Simulation summary

At the DFT (r2SCAN) level, Ti6CS2 [C2/m] shows a states at the Fermi level per eV per atom of its element (Ti 3d) of 0.85, a states at the Fermi level per eV per atom of its element (C 2p) of 0.048 and a states at the Fermi level per eV per atom of its element (S 3p) of 0.036.
At the DFT (r2SCAN) level, AlZn2BaSi [I4mm] shows a states at the Fermi level per eV per atom of its element (Ba 5d) of 0.38, a states at the Fermi level per eV per atom of its element (Zn 3d) of 0.013, a states at the Fermi level per eV per atom of its element (Al 3p) of 0.52 and a states at the Fermi level per eV per atom of its element (Si 3p) of 0.36.
According to DFT (r2SCAN), Sr2PdPt3In4 [P-4m2] has a states at the Fermi level per eV per atom of its element (Sr 4d) of 0.39, a states at the Fermi level per eV per atom of its element (Pd 4d) of 0.22, a states at the Fermi level per eV per atom of its element (Pt 5d) of 0.28, a states at the Fermi level per eV per atom of its element (In 5s) of 0.086 and a states at the Fermi level per eV per atom of its element (In 5p) of 0.51.
At the DFT (r2SCAN) level, CsCl-type AuLu shows a states at the Fermi level per eV per atom of its element (Lu 5d) of 0.53, a states at the Fermi level per eV per atom of its element (Lu 4f) of 0.001 and a states at the Fermi level per eV per atom of its element (Au 5d) of 0.072.
At the DFT (r2SCAN) level, Al2Ga2Mg7 [C2/m] shows a states at the Fermi level per eV per atom of its element (Ga 4s) of 0.11, a states at the Fermi level per eV per atom of its element (Ga 4p) of 0.34 and a states at the Fermi level per eV per atom of its element (Al 3p) of 0.46.
According to DFT (r2SCAN), InAuLa4 [P2_1/m] has a states at the Fermi level per eV per atom of its element (La 5d) of 1.07, a states at the Fermi level per eV per atom of its element (La 4f) of 0.11, a states at the Fermi level per eV per atom of its element (Au 5d) of 0.094, a states at the Fermi level per eV per atom of its element (In 5s) of 0.029 and a states at the Fermi level per eV per atom of its element (In 5p) of 0.47.
According to DFT (r2SCAN), SnPdRhLaSb [P4/nmm] has a states at the Fermi level per eV per atom of its element (Sb 5s) of 0.027 and a states at the Fermi level per eV per atom of its element (Sb 5p) of 0.39.
At the DFT (r2SCAN) level, ZrSc3P4 [Cmmm] shows a states at the Fermi level per eV per atom of its element (Sc 3d) of 0.26, a states at the Fermi level per eV per atom of its element (Zr 4d) of 0.48 and a states at the Fermi level per eV per atom of its element (P 3p) of 0.080.